First-principles data

Experimentally, Zn (hcp, P63/mmc) has a cohesive energy of 1.34 eV per atom. Experimentally, Zn (hexagonal, P63/mmc) has a density of 7.1 g/cm³. r2SCAN gives zinc metal in R-3m a mass density of 7.23 g/cc, an E_coh of 1.45 eV atom⁻¹ and a N(EF) of 0.204 per eV per atom.